First-principles data

amorphous phase of In-Ga-Zn-O with 2:3:1 cation stoichiometry, O atom (bonded to 2 Ga and 1 Zn; 1.90 Å from the defect) at interstitial H (charge +1; as a hydroxyl; nearest metals Ga at 2.4 Å, Ga at 2.5 Å, Ga at 2.8 Å, Ga at 2.8 Å and In at 3.2 Å) / r²SCAN (remark: such values missed their lab check; a learned potential made the glass) / NQCC C_Q for ¹⁷O -3.79 MHz / quadrupolar asymmetry 0.88